Computed values

| Formula | Symmetry | Case | Method | Remark | Result |
|---|---|---|---|---|---|
| beta-gallium oxide | C2/m | vacancy on the Ga sublattice neighboring N at the O position, Ga site with 4 O neighbours at a mean 1.84 Å and O site with 3 Ga neighbours at a mean 1.87 Å, magnetic moment 2 μ_B at q = 0 and 1 μ_B at q = -1 | DD-r²SCAN | one charge is never the lowest (negative U) | transition level above valence band (0/-1) 3.73 eV; transition level below conduction band (0/-1) 1.81 eV |
| third transition state in the aqueous oxidation of the Si-Si bond of SiF3-SiH3 (a cluster model of silicon) by H2O2 with F⁻ | - | 3 further explicit waters, etchant at 1 mol/L, its parts already together, multistep oxidation; at this point: Si-O forms, Si-Si breaks, O-O breaks and H transfer | B3LYP-D4/C-PCM | - | Si-Si distance (bond to the leaving group) 2.451 Å; magnitude of the imaginary frequency 454 cm-1 |
| reaction AlH2(acac)* → AlH2* + acac* on Al/Cu-terminated η2-CuAl(001) (axes b < c < a) | - | acac: acetylacetonate | r²SCAN+rVV10//rev-vdW-DF2 | this method puts whole depositions too far uphill | reaction energy (each species adsorbed separately) 0.91 eV |
| monoclinic HfO₂(1̄11) hydroxylated to 2.3 bridged and 2.3 terminal OH groups/nm² | - | N atom (in C10H31N5Ta; bonded to H, 2 C and Ta; donating an H bond to O) of reacted Ta(NMe2)5 (turned into C10H31N5Ta (with H from the slab, on Hf and O)), adsorbed at an areal density of 0.76/nm² | PBEsol ΔSCF on r²SCAN+rVV10 geometries | not checked against measurements; other products may be lower | core-level N 1s binding-energy shift (relative to N bonded to 2 C and Ta in gaseous Ta(NMe2)5, a mean over 5 such atoms) 1.56 eV |
| gas-phase protolysis PtH2(MeCp)(CH3) + H2 → PtH3(MeCp) + CH4 | - | - | transition-state theory with Eckart tunneling on r²SCAN-D4//ωB97X-D3(BJ) | the same calculation in ωB97M-V missed its lab check on rates; part of the path wasn't followed, so the barrier may be higher | log10 of the rate constant in cm³ molecule⁻¹ s⁻¹ (100 °C, high-pressure limit) -34.7; log10 of the rate constant in cm³ molecule⁻¹ s⁻¹ (200 °C, high-pressure limit) -29.8; log10 of the rate constant in cm³ molecule⁻¹ s⁻¹ (300 °C, high-pressure limit) -26.6; log10 of the rate constant in cm³ molecule⁻¹ s⁻¹ (400 °C, high-pressure limit) -24.4 |
| c-boron arsenide | - | vacancy on the B sublattice neighboring C at the As position, charge 0, C3v symmetry, local vibrational mode: the highest of 5, 2-fold degenerate | HSE06 at r²SCAN's lattice | another spin is lower in r2SCAN | harmonic wavenumber (64-site cell, one k-point) 921 cm-1 |
| amorphous 3:2:1 indium-gallium-zinc oxide | - | In atom (bonded to 6 O; 3.75 Å from the defect) at an O vacancy holding two H (charge +2; as one H on metal and a hydroxyl; the missing O was bonded to 2 In and 2 Ga; nearest metals Ga at 1.7 Å, In at 2.3 Å, In at 2.4 Å, Ga at 2.6 Å and In at 3.5 Å) | LAK on r²SCAN geometries | such values missed their lab check, which had only other elements; a learned potential made the glass; the sign means little, as η is near 1 | quadrupole coupling C_Q of ¹¹⁵In 225 MHz |
| HF-induced splitting of TaO(OH)₂-OTaO(OH)₂ (Ta₂O₅ model cluster) at its Ta–O bond under aqueous conditions | - | no additional explicit waters, 1 M etchant, path with the incoming group binding the metal first | ωB97M-V/C-PCM//B3LYP-D4 | this method missed its lab check; includes the metal's uptake of water; the metal may hold too few waters; forms with a further bridge, which can be much lower, were left out | Gibbs energy of the reactant complex relative to the separated reactants (25 °C) -5.7 kJ/mol; Gibbs energy of the first transition state relative to the separated reactants (Ta-F forms and H transfer, 25 °C) -5.9 kJ/mol; Gibbs energy of the intermediate relative to the separated reactants (with the bond whole and a new group other than water on the metal, 25 °C) -78.8 kJ/mol; Gibbs energy of the second transition state relative to the separated reactants (Ta-O breaks, 25 °C) 8.3 kJ/mol; Gibbs energy of the product complex relative to the separated reactants (25 °C) -12.1 kJ/mol |
| cubic Ag (silver) | Fm3̄m | N diffusing interstitially, N₂ atmosphere at 1 bar, treated as a dilute solid solution with no compound precipitation | r²SCAN+rVV10 + harmonic transition-state theory on rescaled r²SCAN geometries and vibrations | the same calculation in r2SCAN missed its lab check on diffusivities | log10 of the permeability in atoms/(m s) (100 °C) -31.8; log10 of the permeability in atoms/(m s) (400 °C) -9.4; log10 of the permeability in atoms/(m s) (800 °C) 1.0 |
| 2H-molybdenum disulfide | P6₃/mmc | N at the S position neighboring N at the S position, 2H polytype, at the measured lattice, charge 0, D3h symmetry, local vibrational mode: the 4th highest of 4, mostly of atoms other than the defect's N and N, in a phonon gap | r²SCAN | its lab check passed, but had no case like this; the structure may be metastable in r2SCAN | isotope shift of the harmonic wavenumber (¹⁵N in place of ¹⁴N at both of the defect's N) -0.3 cm-1 |
| Al7BN8 | Cm | Ni on Al's site, an ordered alloy, on the 4b site with 4 N neighbours at a mean 1.90 Å | r²SCAN | - | distance from the Ni atom to its nearest neighbour, N (charge +3) 1.82 Å; displacement of the Ni atom from the lattice site (charge +3) 0.17 Å; distance from the Ni atom to its nearest neighbour, N (charge 0) 1.90 Å; displacement of the Ni atom from the lattice site (charge 0) 0.01 Å; distance from the Ni atom to its nearest neighbour, N (charge -1) 1.98 Å; displacement of the Ni atom from the lattice site (charge -1) 0.11 Å |
| hafnon (hafnium silicate) | - | Mn interstitial | r²SCAN with HSE06 band edges | a lower state may be missing; less sure for a partly filled d or f shell; an unsure finite-size correction; the host's gap may be too narrow | transition level above valence band (+4/+3) 1.09 eV; transition level below conduction band (+4/+3) 6.16 eV; transition level above valence band (+3/+2) 2.09 eV; transition level below conduction band (+3/+2) 5.16 eV |
| LaCl3(10-10) | - | reaction La(N2H4)2* + 3 Cl* → La vacancy + LaCl3(N2H4)2(g) at a top La atom (originally bonded to 8 Cl), 1.96 nm² cell | r²SCAN+rVV10 | not checked against measurements; a state may be metastable | desorption energy of the etch product 4.42 eV |
| reaction Cu(P(CH3)3)(Cp)* → Cu(Cp)* + P(CH3)3* on Al/Cu-terminated θ-CuAl2(101) | - | - | rev-vdW-DF2 | - | Cu-P distance in the transition state (breaking bond) 2.92 Å; magnitude of the transition state's imaginary frequency (rigid slab) 74 cm-1; net Bader charge on the adsorbate in the transition state -0.74 e; zero-point correction to the forward barrier -0.02 eV |
| amorphous-phase Ta₂O₅ | - | reaction Ta-O + CH3OH → Ta-OCH3 + H-O of one molecule with one Ta-O bond, one typical bond, r = 2.03 Å, θ(Ta–O–Ta) = 130°/135° to it, nearest neighbors of attacked Ta: 6 O, of leaving O: 3 Ta | r²SCAN on r²SCAN+rVV10 geometries | not checked against measurements; a learned potential made the glass; other bonds change too; the search is unsure in glasses with a metal | energy of the molecule beside the bond before it reacts (relative to the free gas and the empty glass) 0.84 eV |
| Si vacancy near the interface of nitrided SiO2 on Si(110) | - | 2.7 Å on the Si side of interface 1, site bonded to 4 Si atoms | HISS | one site in one model; shallow levels aren't counted; a nearby site is lower; a lower state of another sort isn't counted; the defect moves or rebonds away from this site; includes a wider rearrangement of the stack; its rebonding leaves an atom further out short of a bond | stable charge with the Fermi level at the VBM of Si 1 e; stable charge with the Fermi level at the CBM of Si 0.00 e |
| CH₃CCC(CH₃)O on Al/Rh-terminated RhAl(110) with 5.9 preadsorbed O atoms/nm² | - | cell cross-section 1.01 nm^2 | rev-vdW-DF2 | the surface itself rearranges | net Bader charge on the adsorbate -1.36 e; work function change on adsorption -0.80 eV; highest harmonic wavenumber of the adsorbate 3043 cm-1 |
| Sn_Pd in a-Pd₈₀Si₂₀ | - | average over sites | PBEsol on r²SCAN geometries | not checked against measurements; a learned potential made the glass; some hops differ from the host atom's; sites were chosen for an easy hop of the host's atom | binding energy to a neighbouring Pd vacancy (positive if they attract) 0.24 eV |
| the gas-phase protolysis Co(acac)2 + HI → Co(acac)I + Hacac | - | Hacac: acetylacetone (enol), acac: acetylacetonate | PBE0-D3(BJ)//ωB97X-D3(BJ) | the same calculation in ωB97M-V missed its lab check on transition metals' reaction enthalpies | reaction enthalpy at 298 K 10.9 kJ/mol |
| alpha-alumina | - | Ge at the Al position neighboring Ge at the Al position, global-minimum configuration found for each charge state | r²SCAN | the pair may not be bound; not checked against measurements | relaxation volume (charge -2, Fermi level at the valence band top) 24.8 Å³; relaxation volume (charge -2, Fermi level at the conduction band bottom) 8.9 Å³; slope of the formation energy with tensile biaxial strain in the (001) plane (charge -2, Fermi level at the valence band top) -973 meV/%; slope of the formation energy with tensile strain under uniaxial stress along [100] (charge -2, Fermi level at the valence band top, minimum over orientations) -372 meV/%; slope of the formation energy with tensile strain under uniaxial stress along [100] (charge -2, Fermi level at the valence band top, maximum over orientations) -328 meV/% |
| amorphous InGaO_x (In/Ga = 2/1) | - | O atom (bonded to 3 In; 2.86 Å from the defect) at an O vacancy holding one H (charge +1; as H on metal; the missing O was bonded to 1 In and 2 Ga; nearest metals In at 1.6 Å, Ga at 1.9 Å, Ga at 3.2 Å, In at 3.2 Å and Ga at 3.3 Å) | r²SCAN | such values missed their lab check; a learned potential made the glass; includes a lasting rearrangement of the glass | quadrupole coupling C_Q of ¹⁷O 4.65 MHz; field-gradient asymmetry η 0.33 |
| O3 adsorbed on α-cristobalite SiO2(101) with 4.9 NH2 per nm² | - | coverage 0.61 per nm², reacted: split into NOH2 (with NH2 from the surface, unbound) and O2 (on Si), 1 O-O bond opened | RPBE-D3//r²SCAN+rVV10 | not checked against measurements; the surface is metastable, as it has a lower form; other products may be lower | reactive adsorption energy from the gas (negative if exothermic) -0.98 eV |
| zinc-blende GaP | F-43m | Mn on Ga's site, charge 0, spin 2, about C3v symmetry, nucleus: Ga with 4 P at 2.36 to 2.37 Å, 3.82 Å from the atom with the most spin, mean of 3 alike | r²SCAN on HSE06 geometries | the isotropic part lacks core polarization; in a test radical the isotropic part was over 25% off the all-electron value | isotropic ⁶⁹Ga hyperfine coupling a 14.7 MHz; axial ⁶⁹Ga hyperfine coupling b (A∥ = a + 2b) -0.09 MHz |
| bare Al(111) substrate | - | ordered monolayer of the carboxylic acid C7H5F9O2 (R-COOH → RCOO* + ½ H2, R = 1H,1H,2H,2H-perfluorohexyl), 2.42 × 10¹⁴ molecules/cm², 1 per cell | rev-vdW-DF2 | this kind of calculation missed its lab check | monolayer thickness (from the uncoated surface's top atom to the molecules', not counting H) 8.3 Å |